r²SCAN run on interstitial H in amorphous In2O3 (in cells of 150 atoms), 150-atom sample no. 2, Fermi level at the conduction band minimum, against ½H2 (remark: a learned potential made the glass; the activation energy is too high, to judge by measurements on In-Ga-Zn oxides) finished: E_f + Em (lowest formation energy, long-range migration barrier), q = +1 = -0.49 eV